Au2CuAl in I-4m2 / DFT (PBEsol) / ΔH_f -0.3 eV atom⁻¹
TiCa2GeO6 in R3 / DFT (PBE) / ΔH_f -2.7 eV atom⁻¹
MoGeO4 in Cmmm / r2SCAN meta-GGA (remark: doubtful: it includes the strain energy of another functional's geometry) / ΔH_f -1.9 eV atom⁻¹
BiSnCuAu in P3m1 / DFT (PBE) / ΔH_f 0.0 eV atom⁻¹
Pt6GeSi2 in P31m / LAK (remark: doubtful: it includes the strain energy of another functional's geometry) / ΔH_f -0.5 eV atom⁻¹
SrRuO3 in I4/mcm / rSCAN (remark: doubtful: it includes the strain energy of another functional's geometry) / ΔH_f -2.1 eV atom⁻¹
SnMg2Cd in F-43m / DFT (PBEsol) / ΔH_f 0.0 eV atom⁻¹
ordered PdGe0.25Si0.75 in Pm / PW91 / ΔH_f -0.5 eV atom⁻¹